Computed values

compound, space group, functional, result
ScMg₃Rh₄, R3̄m, "r2SCAN, with independent particles", 193 nm k value of the film 1.78; refractive index n of the film at 193 nm 1.09; thickness giving an optical density (OD) of 3 at a wavelength of 193 nm 63 nm
La3ZrO, Pm-3m, "r2SCAN, with independent particles", 193 nm k value of the film 1.32; refractive index n of the film at 193 nm 0.92
Ni₆BeSi, P4/mmm, "r2SCAN, with independent particles", 193 nm k value of the film 1.91; refractive index n of the film at 193 nm 1.58
Er2Ir3Si, R-3m, "r2SCAN, with independent particles", 193 nm k value of the film 1.82; refractive index n of the film at 193 nm 1.99; thickness giving an optical density (OD) of 3 at a wavelength of 193 nm 58 nm
Fe₂VSi, Fm3̄m, "r2SCAN, with independent particles", 193 nm k value of the film 2.04; refractive index n of the film at 193 nm 1.80; thickness giving an optical density (OD) of 3 at a wavelength of 193 nm 52 nm
CuHg₂Se₃, Cc, "r2SCAN, with independent particles", 193 nm k value of the film 1.43; refractive index n of the film at 193 nm 1.97
chalcopyrite magnesium silicon diphosphide, -, "r2SCAN with the gap of HSE06, with independent particles", 193 nm k value of the film 2.68; refractive index n of the film at 193 nm 2.03
pseudowollastonite-type barium metagermanate, -, "r2SCAN with the gap of HSE06, with independent particles", 193 nm k value of the film 0.15; refractive index n of the film at 193 nm 2.05
TcCoGe₄, I4/mcm, "r2SCAN, with independent particles", 193 nm k value of the film 3.07; refractive index n of the film at 193 nm 1.51; thickness giving an optical density (OD) of 3 at a wavelength of 193 nm 35 nm
Mg4TeSe3, Pmn21, "r2SCAN with the gap of HSE06, with independent particles", 193 nm k value of the film 1.84; refractive index n of the film at 193 nm 2.30
Sc₄Cd₃Zn, P4/mmm, "r2SCAN, with independent particles", 193 nm k value of the film 2.35; refractive index n of the film at 193 nm 0.80
Sc2Ni2Sn, P4/mbm, "r2SCAN, with independent particles", 193 nm k value of the film 2.11; refractive index n of the film at 193 nm 1.19
Cu2MgGeTe4, I-42m, "r2SCAN+rVV10 with the gap of HSE06, with independent particles", 193 nm k value of the film 2.16; refractive index n of the film at 193 nm 2.21
Sr3Bi2O, Cmcm, "r2SCAN, with independent particles", 193 nm k value of the film 1.56; refractive index n of the film at 193 nm 1.13
MnFe₅, Amm2, "r2SCAN, with independent particles", 193 nm k value of the film 1.52; refractive index n of the film at 193 nm 1.01; thickness giving an optical density (OD) of 3 at a wavelength of 193 nm 74 nm
GeSb₄S₄, P3̄m1, "r2SCAN+D4, with independent particles", 193 nm k value of the film 1.74; refractive index n of the film at 193 nm 0.87